According to PET-OMat-S (machine-learned potential), Nb2VN3 (I4/mmm) has a ΔE_f of -0.93 eV atom⁻¹.

According to M08-SO, Cs2KInF4 (cesium potassium indium fluoride) (#8) has a calculated smallest direct gap of 6.272 eV.

According to EAM (force field), FePd3Ag intermetallic (#63) has a bulk modulus B_0 of 172 GPa.

At the DD-RSH-CAM level, C5H5FIN (#11) (at 3 GPa) shows a calculated band gap of 4.05 eV.